Simulation summary

At the PET-OMAD-S (machine-learned potential) level, a Si-for-Al substitution (site 2 of 3) in In2GaAl3As6 [P1] (substituted fraction x = 1/12) shows a substitution energy of 0.91 eV.
At the r2SCAN meta-GGA level, Cs2Cu2ZrTe4 [C222] shows a computed widest gap near the Fermi level of 1.545 eV and a computed gap between filled and empty levels of 1.545 eV.